Calculated properties

| formula | space group | functional | result |
|---|---|---|---|
| La4Ag3Zn2 | P-3m1 | r2SCAN | ρλ along the worst axis 27.5 ×10⁻¹⁶ Ω m² |
| La6Ag3Zn | P2_1/m | r2SCAN | ρλ along the worst axis 46.5 ×10⁻¹⁶ Ω m² |
| Ti11Co4Pt9 | P2/m | r2SCAN | ρλ along the worst axis 34.3 ×10⁻¹⁶ Ω m²; transport spin polarisation -1 % |
| Gd3Al2 | P4_2/mnm | r2SCAN | ρλ along the worst axis 47.5 ×10⁻¹⁶ Ω m²; transport spin polarisation 47 % |